Computed values

Task: estimate the HSE06 result for Se vacancy in Cd5TeSe4 (space group P3m1) (site 1a at 0 0 0.12) (remark: further charges may be stable).
Answer: (+2/0) defect level above the top of the valence band 0.35 eV and (+2/0) defect level below the bottom of the conduction band 0.51 eV